1. first intermediate in the aqueous cleavage of the B-N bond of B(OH)2-NHB(NH2)2 (a cluster model of boron nitride) by acid hydrolysis with H3O⁺, 3 further explicit waters, etchant at 1 mol/L, associative path; at this point: adduct: B3LYP-D4/C-PCM B-N distance (bond to the leaving group) 1.629 Å
2. first intermediate in the aqueous cleavage of the B-N bond of B(NH2)(OH)-NHB(NH2)2 (a cluster model of boron nitride) by F⁻, 3 further explicit waters, etchant at 1 mol/L, associative path; at this point: adduct: B3LYP-D4/C-PCM B-N distance (bond to the leaving group) 1.517 Å, B-F distance (new bond) 1.490 Å, angle between the new bond and the bond to the leaving group 108 degrees
3. gaseous B(NiPr2)3: PBE0-D3(BJ) B-N distance (centre to ligand) 1.448 Å, intrinsic atomic orbital charge on the central B 0.35 e, Bader charge on the central B 2.23 e
4. the second intermediate in the aqueous cleavage of the B-N bond of B(NH2)(OH)-NHB(NH2)2 (a cluster model of boron nitride) by acid hydrolysis with H3O⁺, 3 further explicit waters, etchant at 1 mol/L, associative path; at this point: adduct: B3LYP-D4/C-PCM B-N distance (bond to the leaving group) 1.517 Å
5. TS3 (aqueous B–N cleavage by HF2⁻, B(OH)2-NHSiH3 cluster model of SiBN), 3 further explicit waters, etchant at 1 mol/L, associative path; at this point: B-N breaks: B3LYP-D4/C-PCM B-N distance (bond to the leaving group) 2.216 Å, magnitude of the imaginary frequency 179 cm-1
6. third transition state in the aqueous cleavage of the B-N bond of B(OH)2-NHB(NH2)2 (a cluster model of boron nitride) by water (helped by H3PO4), 3 further explicit waters, etchant at 1 mol/L, associative path; at this point: B-N breaks: B3LYP-D4/C-PCM B-N distance (bond to the leaving group) 1.954 Å, magnitude of the imaginary frequency 229 cm-1
7. the second transition state in the aqueous cleavage of the B-N bond of B(OH)2-NHBH2 (a cluster model of boron nitride) by OH⁻, 3 further explicit waters, etchant at 1 mol/L, associative path; at this point: B-N breaks and H transfer: B3LYP-D4/C-PCM B-N distance (bond to the leaving group) 1.702 Å, magnitude of the imaginary frequency 608 cm-1
8. second intermediate in the aqueous cleavage of the B-N bond of B(OH)2-NHBH2 (a cluster model of boron nitride) by HF with H3O⁺, 3 further explicit waters, etchant at 1 mol/L, its parts already together, associative path; at this point: adduct: B3LYP-D4/C-PCM B-N distance (bond to the leaving group) 1.500 Å, B-F distance (new bond) 1.414 Å, angle between the new bond and the bond to the leaving group 113 degrees
9. third intermediate in the aqueous cleavage of the B-N bond of B(OH)2-NHSiH3 (a cluster model of SiBN) by F⁻, 3 further explicit waters, etchant at 1 mol/L, associative path; at this point: adduct: B3LYP-D4/C-PCM B-N distance (bond to the leaving group) 1.703 Å, B-F distance (new bond) 1.455 Å, angle between the new bond and the bond to the leaving group 101 degrees
10. second transition state in the aqueous cleavage of the B-N bond of B(OH)2-NHBH2 (a cluster model of boron nitride) by H3PO4, 3 further explicit waters, etchant at 1 mol/L, associative path; at this point: H transfer: B3LYP-D4/C-PCM B-N distance (bond to the leaving group) 1.525 Å, magnitude of the imaginary frequency 368 cm-1
11. first transition state in the aqueous cleavage of the B-N bond of B(OH)2-NHB(NH2)2 (a cluster model of boron nitride) by F⁻, 3 further explicit waters, etchant at 1 mol/L, associative path; at this point: B-F forms: B3LYP-D4/C-PCM B-N distance (bond to the leaving group) 1.457 Å, magnitude of the imaginary frequency 245 cm-1, B-F distance (forming bond) 1.963 Å, angle between the forming bond and the bond to the leaving group 103 degrees
12. second TS of aqueous B–N bond scission by the HF/H3O⁺ pair in B(OH)2-NHSiH3 (a molecular model of SiBN), 3 further explicit waters, etchant at 1 mol/L, its parts already together, associative path; at this point: B-N breaks: B3LYP-D4/C-PCM B-N distance (bond to the leaving group) 2.401 Å, magnitude of the imaginary frequency 112 cm-1
13. second intermediate in the aqueous cleavage of the B-N bond of B(OH)2-NHBH2 (a cluster model of boron nitride) by HF, 3 further explicit waters, etchant at 1 mol/L, associative path; at this point: adduct: B3LYP-D4/C-PCM B-N distance (bond to the leaving group) 1.771 Å, B-F distance (new bond) 1.413 Å, angle between the new bond and the bond to the leaving group 102 degrees
14. gaseous B(hmds)3, hmds: bis(trimethylsilyl)amido: PBE0-D3(BJ) B-N distance (centre to ligand) 1.474 Å, intrinsic atomic orbital charge on the central B 0.43 e, Bader charge on the central B 2.25 e
15. gaseous B(NCO)3, name: tris(isocyanato)borane: ωB97X-D3(BJ) B-N distance (center to ligand) 1.432 Å, N-B-N angle 120 degrees
16. transition state of the gas-phase ligand exchange Ru(Me-amd)2(CO)2 + BH3 → RuH(Me-amd)(CO)2 + BH2N(C(CH3)(NCH3))(CH3), singlet path, step 2 of 2; Me-amd: N,N'-dimethylacetamidinate: ωB97X-D3(BJ) B-N distance (bond that the reaction forms) 1.53 Å, B-N Mayer bond order (bond that the reaction forms) 1.17
17. reaction intermediate for cleavage of the B–N bond in B(OH)2-NHSiH3 (SiBN cluster model) by H3PO4 in aqueous solution, 3 further explicit waters, etchant at 1 mol/L, associative path; at this point: adduct: B3LYP-D4/C-PCM B-N distance (bond to the leaving group) 1.651 Å
18. first intermediate in the aqueous cleavage of the B-N bond of B(OH)2-NHB(NH2)2 (a cluster model of boron nitride) by F⁻, 3 further explicit waters, etchant at 1 mol/L, associative path; at this point: adduct: B3LYP-D4/C-PCM B-N distance (bond to the leaving group) 1.525 Å, B-F distance (new bond) 1.475 Å, angle between the new bond and the bond to the leaving group 107 degrees
19. the fourth transition state in the aqueous cleavage of the B-N bond of B(OH)2-NHBH2 (a cluster model of boron nitride) by H3PO4, 3 further explicit waters, etchant at 1 mol/L, associative path; at this point: B-N breaks and H transfer: B3LYP-D4/C-PCM B-N distance (bond to the leaving group) 1.938 Å, magnitude of the imaginary frequency 258 cm-1
20. intermediate of the gas-phase ligand exchange Rh(Me-amd)(CO)2 + BH3 → RhH(CO)2 + BH2N(C(CH3)(NCH3))(CH3), singlet, with both the old and the new bonds; Me-amd: N,N'-dimethylacetamidinate: ωB97X-D3(BJ) B-N distance (bond that the reaction forms) 1.52 Å, B-N Mayer bond order (bond that the reaction forms) 0.94
21. first intermediate in the aqueous cleavage of the B-N bond of B(OH)2-NHB(NH2)2 (a cluster model of boron nitride) by OH⁻, 3 further explicit waters, etchant at 1 mol/L, associative path; at this point: adduct: B3LYP-D4/C-PCM B-N distance (bond to the leaving group) 1.520 Å